Calculated properties

surface reaction SiClI2_ads → SiClI_ads + I_ads on C54-type TiSi2(131) terminated by both Si and Ti atoms (axis convention a < b < c)
functional: optB88-vdW//rev-vdW-DF2
remark: not checked against measurements
energy change of the surface reaction, each species adsorbed on its own: -1.11 eV

intermediate in the aqueous oxidation of the Si-Ge bond of Si(GeH3)(OH)2-GeH3 (a cluster model of SiGe) by H2O2 with H3O⁺, 3 further explicit waters, etchant at 1 mol/L, its parts already together, multistep oxidation; at this point: adduct
functional: B3LYP-D4/C-PCM
Si(central)–Ge(leaving) bond length: 2.402 angstrom

sinoite (Si2N2O), silicon–oxygen divacancy (V(Si)–V(O)), charge 0, spin 1, about C1 symmetry, nucleus: Si with 1 O at 1.63 Å and 3 N at 1.69 to 1.74 Å, 1.69 Å from the atom with the most spin, the higher in isotropic coupling's size of 2 such
functional: DD-PBE0 on HSE06 geometries
remark: the ground state is unsure
spin-up minus spin-down electron count in the atom's Voronoi cell: 0.006 electrons

EtI adsorbed on TiN(111), with a full layer of O in the places of the next N, and H on one O in three, adsorbed without dissociation, 1.08/nm²
functional: r2SCAN+rVV10
remark: an idealized termination
Bader net charge on the adsorbed molecule or its fragments: 0.05 e
adsorption-induced work function change: 0.05 eV

CuAu-I GaAlAs2, arsenic-site oxygen, ordered alloy, elemental reference states for all atomic chemical potentials
functional: hybrid DFT (HSE06)
remark: not checked against measurements
midgap formation energy: -1.33 eV
favored charge state for the Fermi level at the gap center: 1 e
charge-state +1 formation energy (E_F at the VB maximum): -2.25 eV
charge-state -1 formation energy (E_F at the VB maximum): -0.01 eV

Ag adatom on free-standing single-layer 1H-MoS2 containing three empty S columns about one ring, TS for passing through the sheet
functional: r2SCAN+rVV10
distance from the sheet's mid-plane: 0.00 angstrom
Bader effective charge of Ag, positive for electron loss: -0.52 e
atomic moment of silver by Hirshfeld analysis: 0.18 μ_B
total magnetic moment: 3 μ_B
shortest Ag-Mo distance: 2.50 angstrom
sheet deformation energy: 2.66 eV

two H at a single O vacancy site in amorphous In Ga oxide with In and Ga in the atomic ratio 1:5
functional: HISS
remark: a learned potential made the glass; not checked against measurements
std. dev. of the lowest single-hop energy barrier over sites, H migration among metal sites, charge state 0: 0.40 eV
site-to-site standard deviation of the lowest single-hop barrier from two metal-bound H atoms to one metal-bound H and a hydroxyl group in charge state 0: 0.29 eV
scatter across sites (one standard deviation) of the lowest single-hop barrier to association of two cation-bound H atoms into H2 in charge state 0: 0.32 eV

the gas-phase dissociative ionization e⁻ + HOCl → OH + Cl⁺ + 2 e⁻
functional: ωB97M-V//ωB97X-D3(BJ)
remark: not checked against measurements
thermochemical threshold at 0 K: 15.36 eV

amorphous 1:3:2 indium-gallium-zinc oxide, Zn atom (neighbours O at 1.97, 2.04, 2.08 and 2.16 Å; nearest metal Ga at 3.15 Å; 3.43 Å from the defect) at interstitial H (charge +1; as a hydroxyl; nearest metals Ga at 2.4 Å, In at 2.7 Å, In at 2.7 Å, Ga at 3.0 Å and Zn at 3.3 Å)
functional: HSE06 on r2SCAN geometries
remark: such values missed their lab check; a learned potential made the glass
C_Q (e²qQ/h) of ⁶⁷Zn: 34.5 MHz
electric field gradient asymmetry parameter: 0.42

w-AlN, nitrogen-site carbon, μ_tot(q = 0) = 1 μB, μ_tot(q = -1) = 0 μB
functional: HSE06 + one-dimensional multiphonon theory
remark: this level is far from its measurements; from an extrapolated curve; other routes probably dominate; near or past the s-wave limit, so it only shows fast capture; such values missed their lab check badly, and real capture can be far faster
direct multiphonon hole capture cross-section at 300 K, charge state -1: 1.4e-15 cm²
direct multiphonon hole capture cross-section at 150 K, charge state -1: 2e-15 cm²
direct multiphonon hole capture cross-section at 450 K, charge state -1: 1.6e-15 cm²
direct multiphonon rate coefficient for hole capture at T = 300 K into the defect with initial charge q = -1: 1.3e-08 cm³/s
E_a of the hole-capture cross-section σ_p(T) around 300 K (initial charge state q = -1): 0.00 eV

gas-phase reaction MoO2Br2 + B(OH)(OSiH3)2 → MoO2(OB(OSiH3)2)Br + HBr, second reactant: a molecular model of boron's hydroxyl; surface modeled: silica
functional: transition-state theory with Eckart tunneling on ωB97M-V//ωB97X-D3(BJ)
remark: not checked against measurements; another of the model's groups binds in the highest saddle, which may lie too low
common logarithm of the limiting high-pressure reaction probability per collision at 100 °C: -13.7
common logarithm of the limiting high-pressure reaction probability per collision at 200 °C: -12.2
common logarithm of the limiting high-pressure reaction probability per collision at 300 °C: -11.2
common logarithm of the limiting high-pressure reaction probability per collision at 400 °C: -10.5

stack of amorphous Al2O3 on bixbyite In2O3(001), at interface 2
functional: HISS
remark: one small model of the interface; the same calculation in HSE06 missed its lab check
valence band offset (VBM of bixbyite In2O3 less that of amorphous Al2O3): -0.40 eV
conduction band offset (CBM of amorphous Al2O3 less that of bixbyite In2O3): 3.36 eV

elementary step *AlO → *Al + *O on Mo(110)
functional: optB88-vdW//rev-vdW-DF2
remark: the same calculation in rev-vdW-DF2 missed its lab check; the saddle has no imaginary mode on a rigid slab
E_a from the adsorbed reactant: 0.20 eV

reaction of HF with SiH2(OH)(GeH3) in water to give SiH2F(OH) and GeH4, pure water as a continuum only, non-dissociated solutes at 1 mol/L
functional: DLPNO-CCSD(T)/CBS//B3LYP-D4 plus ωB97M-V/SMD solvation
remark: checked against only a few measurements; the continuum hydrates HF too weakly
Δ_rG(25 °C): -132.5 kJ/mol

acid-mediated hydrolysis of the silicon–bromine bond by aqueous H3O⁺ on a halogen-etched silicon surface modeled as a Si(SiH3)3–Br cluster, associative pathway, 3 additional explicit waters, etchant concentration 1 mol/L
functional: ωB97M-V/C-PCM//B3LYP-D4
remark: this method missed its lab check; the change with temperature is unreliable; rough, as its top isn't a saddle; probably too high, as the hydronium must stay beside the bond
common logarithm of the transition-state theory (TST) rate per bond per second in 1 molar etchant at 80 °C: -3.0
common logarithm of the transition-state theory (TST) rate per bond per second in 1 molar etchant at 160 °C: -1.9

AlMe2Cl adsorbed on α-cristobalite SiO2(101) with 4.9 single silanols per nm², adsorbed without dissociation, 0.61/nm²
functional: rev-vdW-DF2//r2SCAN+rVV10
remark: the same calculation in r2SCAN+rVV10 missed its lab check
adsorption energy relative to half a free dimethylaluminum chloride molecule, [AlMe2Cl]2: -0.62 eV